First-principles data

* FrTl3I4 [Cmmm], magnesium incorporated on the thallium sublattice (MgTl) (site 1 of 2), 1/12 substitution: r²SCAN lattice constant b 14.41 Å, mean distance from the doped site to its 6 nearest neighbours 3.002 Å, change in volume per atom -3.104 %